First-principles data

- NbI4 [Cmc2_1]: r2SCAN+rVV10 density 5.52 g/cm³, energy relative to competing phases -7 meV per atom, E_coh 3.09 eV/atom [expt.: density 5.6 g/cm³ (orthorhombic, 298 K)]
- TiNbC2 [R-3m]: DFT-PBE density 6.37 g/cm³, energy relative to competing phases -19 meV per atom, E_coh 7.72 eV/atom, electronic DOS g(EF) 0.32 per eV per atom